Crystal  System  Method  Remark  Isotropic hyperfine parameter for ⁶⁹Ga [MHz]  Gallium-69 principal hyperfine value of least magnitude [MHz]  Intermediate-magnitude ⁶⁹Ga A-tensor principal component [MHz]  Largest-magnitude principal component of the gallium-69 hyperfine interaction [MHz]
amorphous Ga2O3  Ga atom (neighbours O at 1.87, 1.87, 1.89 and 2.02 Å; nearest metal Ga at 2.77 Å; 1.95 Å from the defect) at an O vacancy holding one H (charge 0; as H on metal; the missing O was bonded to 4 Ga; nearest metals Ga at 1.6 Å, Ga at 2.0 Å, Ga at 2.2 Å, Ga at 2.2 Å and Ga at 3.3 Å)  LAK on r2SCAN geometries  not checked against measurements; a learned potential made the glass; it may ionize in a larger cell; the isotropic part lacks core polarization; this form is never the stable one in HSE06  859  821  822  933
amorphous InGaO_x (In/Ga = 1/5)  Ga atom (neighbours O at 1.82, 1.84 and 1.86 Å; nearest metal Ga at 3.00 Å; 1.66 Å from the defect) with the most spin in its sphere at an O vacancy (charge +1; the missing O was bonded to 1 In and 2 Ga; nearest metals Ga at 1.7 Å, In at 1.9 Å, Ga at 2.3 Å, Ga at 3.2 Å and Ga at 3.4 Å)  HSE06 on r2SCAN geometries  not checked against measurements; a learned potential made the glass; this method's Ga and In couplings were 30 to 70% too small in two measured radicals; the isotropic part lacks core polarization; this form is never the stable one in HSE06  1438  1371  1376  1567
low-density amorphous structure of InGaZnO4 at 5.24 grams per cubic centimetre  Ga atom (neighbours O at 1.88, 1.89, 1.90 and 2.04 Å; nearest metal Zn at 3.01 Å; 1.94 Å from the defect) at an O vacancy (charge +1; the missing O was bonded to 1 In, 2 Ga and 1 Zn; nearest metals Ga at 1.8 Å, Ga at 1.9 Å, In at 2.7 Å, Zn at 2.9 Å and Zn at 3.7 Å)  r2SCAN  not checked against measurements; a learned potential made the glass; this method's Ga and In couplings were 30 to 70% too small in two measured radicals; the isotropic part lacks core polarization; this form is never the stable one in HSE06  196  177  179  231
amorphous GaZnO_x (Ga/Zn = 5/1)  Ga atom (neighbours O at 1.84, 1.86, 1.86 and 1.97 Å; nearest metal Ga at 2.85 Å; 4.83 Å from the defect) at an O vacancy (charge +1; the missing O was bonded to 3 Ga; nearest metals Ga at 1.8 Å, Ga at 2.1 Å, Ga at 2.6 Å, Ga at 3.1 Å and Ga at 3.1 Å)  r2SCAN  not checked against measurements; a learned potential made the glass; this method's Ga and In couplings were 30 to 70% too small in two measured radicals; the isotropic part lacks core polarization; this form is never the stable one in HSE06  27.7  25.8  26.4  31.0
amorphous Ga-Zn oxide (Ga:Zn = 1:1)  Ga atom (neighbours O at 1.81, 1.84, 1.85 and 1.86 Å; nearest metal Ga at 3.05 Å; 4.64 Å from the defect) at an O vacancy (charge +1; the missing O was bonded to 2 Ga and 1 Zn; nearest metals Zn at 1.5 Å, Ga at 1.8 Å, Ga at 3.0 Å, Ga at 3.1 Å and Ga at 3.3 Å)  LAK on r2SCAN geometries  not checked against measurements; a learned potential made the glass; the isotropic part lacks core polarization; this form is never the stable one in HSE06  23.1  21.6  21.9  25.7